We ran r2SCAN+U on CsUF6 [R-3] and found that its energy offset of the next same-spin conduction band is 0.00 eV, its energy separation to the opposite-spin conduction band minimum is 0.05 eV, its valence band DOS mass is 35 m_e, its NV (300 K) is 5.1e+21 cm^-3, its spacing between the uppermost valence band and the next one of like spin is 2.22 eV and its depth of the opposite-spin valence-band top below the VBM is 2.16 eV.
We ran DFT (r2SCAN) on Ca2IrPt3Sn4 [P-4m2, No. 115] and found that its unscreened Drude plasma frequency ħω_p is 4.31 eV, its lowest of the three principal unscreened plasma energies is 3.09 eV, its lowest plasmon energy is 13.28 eV, its −ε′/ε″ (633 nm) is 0.49, its total solar absorptance of an opaque surface is 40 % and its visible light transmittance of a 10 nm film is 34 %.
We ran r2SCAN+rVV10 on Rb2HgNbBr6 [R-3m, No. 166] and found that its heat of formation is -1.3 eV atom⁻¹.
We ran DFT (r2SCAN) on U6Co12Ge4C [Im-3m, No. 229] and found that its N(EF) is 1.06 per eV per atom.
When LiTmSn [P63mc, No. 186] is calculated with DFT (r2SCAN), the Tm 5d projected DOS at the Fermi level (states/eV per Tm atom) is 0.39, the Sn 5s projected DOS at the Fermi level (states/eV per Sn atom) is 0.002 and the Sn 5p projected DOS at the Fermi level (states/eV per Sn atom) is 0.083.
We ran DFT (r2SCAN) on Mg2Co5SiB2 [P4/mbm, No. 127] and found that its shear modulus is 133 GPa, its elastic modulus is 329 GPa, its Poisson's ratio (μ) is 0.24, its crystal density is 6.42 g/cm³, its bulk modulus under hydrostatic loading is 209 GPa and its universal anisotropy index A^U is 0.03.
We ran DFT (r2SCAN) on Sr2AgIn [Fm-3m] and found that its R at λ = 450 nm is 53 %, its R at λ = 550 nm is 50 %, its R at λ = 633 nm is 36 % and its R at λ = 650 nm is 36 %.
We ran DFT (r2SCAN) on Cu3Ag [C2/m, No. 12] and found that its average Bader volume per Cu atom is 11.9 Å^3 and its average Bader volume per Ag atom is 16.1 Å^3.